DD-PBE0 on HSE06 geometries gives a Sn dopant on a Si site adjacent to an Al dopant on a Si site (Sn_Si–Al_Si) in alpha-quartz silica in P3_221 (charge +1, spin 1, about C1 symmetry, nucleus: Sn with 4 O at 1.87 to 2.05 Å, part of the defect, 2.05 Å from the atom with the most spin) (remark: HSE06, which gave the structure, may spread the hole too far; the isotropic part lacks core polarization) an isotropic component of the tin-119 hyperfine tensor of 76.3 MHz and a ¹¹⁹Sn dipolar hyperfine coupling T (A∥ = a_iso + 2T) of 5.27 MHz.
HSE06 gives Sn on Ge's site next to a vacancy of Si in zinc-blende SiGe in F-43m (an ordered alloy, charge -1, spin 1/2, about Cs symmetry, nucleus: Sn with 3 Si at 2.73 Å and 3 Ge at 2.94 to 3.02 Å, part of the defect, 3.02 Å from the atom with the most spin) (remark: sensitive to the k-mesh; rough, as it's sensitive to the k-mesh; the isotropic part lacks core polarization) an isotropic component of the tin-119 hyperfine tensor of 311 MHz and a ¹¹⁹Sn dipolar hyperfine coupling T (A∥ = a_iso + 2T) of -23.1 MHz.
PBEsol on HSE06 geometries gives a Ca dopant on a Sn site (Ca_Sn) in rutile tin dioxide (charge 0, spin 1, about C2v symmetry, nucleus: Sn with 6 O at 2.00 to 2.13 Å, 2.13 Å from the atom with the most spin, mean of 2 alike) (remark: the isotropic part lacks core polarization) an isotropic component of the tin-119 hyperfine tensor of 88.8 MHz and a ¹¹⁹Sn dipolar hyperfine coupling T (A∥ = a_iso + 2T) of 1.73 MHz.
HSE06 gives a Sn dopant on a Ga site adjacent to a Ca dopant on a Ga site (Sn_Ga–Ca_Ga) in wurtzite gallium nitride in P6_3mc (charge +1, spin 1/2, about C1 symmetry, nucleus: Sn with 4 N at 2.00 to 2.05 Å, part of the defect, 4.9 Å from the atom with the most spin) (remark: rough, as it's sensitive to the k-mesh; the isotropic part lacks core polarization) an isotropic component of the tin-119 hyperfine tensor of 0.95 MHz and a ¹¹⁹Sn dipolar hyperfine coupling T (A∥ = a_iso + 2T) of -0.21 MHz.
HSE06 predicts that a Sn dopant on a P site (Sn_P) in cubic gallium phosphide (charge 0, spin 1/2, about C1 symmetry, nucleus: Sn with 4 Ga at 2.52 to 2.66 Å, part of the defect and with the most spin) (remark: the isotropic part lacks core polarization) has an isotropic component of the tin-119 hyperfine tensor of 240 MHz and a ¹¹⁹Sn dipolar hyperfine coupling T (A∥ = a_iso + 2T) of -319 MHz.